When an In atom (bonded to 6 O at 2.10 to 2.37 Å; 2.9 Å from the defect's centre; 0.6 Å into the amorphous Al2O3 from the interface) at an O vacancy with added N (charge +2; spin moment 1 μB; 2.5 Å into the amorphous Al2O3 from the interface) in a stack of a-Al2O3-coated a-InGaZnO4 is calculated with HSE (remark: one small model of the interface; includes a wider rearrangement of the stack; atoms move off their sites), the IAO atomic charge of indium in the electronic ground state is 1.33 e. We ran HSE on an In atom (bonded to 5 O at 2.06 to 2.28 Å; 4.1 Å from the defect's centre; 2.5 Å into the amorphous InGaZnO4 from the interface) at an O vacancy with added H (charge +3; 0.2 Å into the amorphous InGaZnO4 from the interface) in a stack of amorphous HfO2 on amorphous InGaZnO4 (remark: one small model of the interface; includes a wider rearrangement of the stack; atoms move off their sites; the passivant doesn't stay bonded at the defect) and found that its IAO atomic charge of indium in the electronic ground state is 1.20 e.